crystal  symmetry  system  theory  result
Sc7IrMo8O32  P2  -  r2SCAN+U  formation energy -2.63 eV/atom
Ti15Ga5Sn4  Cmcm  -  DFT-r2SCAN  density ρ 6.04 g/cc; energy relative to competing phases 32 meV per atom; E_coh 4.51 eV/atom; N(E_F) 0.40 per eV per atom
Na2CdO2  I4/mmm  neutral Cd vacancy  DFT-r2SCAN  M_tot(with vacancy) − M_tot(pristine) 0.00 μB
ordered CdGe0.5Si0.5As2  I-42m  -  DFT-r2SCAN  formation energy -0.10 eV/atom